compound  space group  system  method  remark  result
AlN  -  aluminum-site lanthanum (La_Al)  DD-RSH-CAM  -  dNN(La–N) at q = +2 2.22 Å; magnitude of the La displacement from its lattice site for defect charge +2 0.14 Å; dNN(La–N) at q = +1 2.24 Å; magnitude of the La displacement from its lattice site for defect charge +1 0.15 Å; dNN(La–N) at q = 0 2.26 Å; magnitude of the La displacement from its lattice site for defect charge 0 0.01 Å
ScAl7N8  Cm  scandium-site lanthanum (La_Sc), chemically ordered alloy  HSE06 hybrid DFT  -  dNN(La–N) at q = +2 2.20 Å; magnitude of the La displacement from its lattice site for defect charge +2 0.17 Å; dNN(La–N) at q = +1 2.22 Å; magnitude of the La displacement from its lattice site for defect charge +1 0.18 Å
β-Si3N4  P63/m  silicon-site lanthanum (La_Si)  DD-RSH-CAM  this charge state isn't settled  dNN(La–N) at q = +2 2.32 Å; magnitude of the La displacement from its lattice site for defect charge +2 2.32 Å; dNN(La–N) at q = +1 2.30 Å; magnitude of the La displacement from its lattice site for defect charge +1 2.20 Å; dNN(La–N) at q = 0 2.29 Å; magnitude of the La displacement from its lattice site for defect charge 0 2.21 Å
Al7BN8  Cm  boron-site lanthanum (La_B), chemically ordered alloy  r2SCAN meta-GGA  this charge state isn't settled  dNN(La–N) at q = -2 2.29 Å; magnitude of the La displacement from its lattice site for defect charge -2 0.07 Å
YAl3N4  Cm  aluminum-site lanthanum (La_Al), ordered alloy, Wyckoff position 2a, coordinated by 4 N at an average distance of 1.96 Å  DD-RSH-CAM  this charge state isn't settled  dNN(La–N) at q = -3 2.32 Å; magnitude of the La displacement from its lattice site for defect charge -3 0.18 Å